Calculated properties

Calculations on dissociative attachment (e + WBr → W + Br⁻, gas phase) with B2GP-PLYP-D3(BJ)//ωB97X-D3(BJ) (remark: not checked against measurements; a ground state's spin is unsure) yield a minimum energy thermochemically required for the reaction at 0 K of 0.52 eV.
With transition-state theory on optB88-vdW//r2SCAN+rVV10, we obtain for isopropoxodimethylaluminium adsorbed on a full inhibitor layer of butanethiol (bound by BuSH → C4H9* + S* + ½ H2; 2.7 per nm²), less one molecule per cell, on clean W(110) (1.48 nm² cell) (remark: not checked against measurements; with estimated vibrations) a molecular desorption activation energy from the local Arrhenius slope at 250 °C of 2.16 eV, a log10 k_des (k_des in s⁻¹) for desorption of the intact molecule at 150 °C of -5.8, a log10 k_des (k_des in s⁻¹) for desorption of the intact molecule at 250 °C of -0.9 and a log10 k_des (k_des in s⁻¹) for desorption of the intact molecule at 350 °C of 2.4.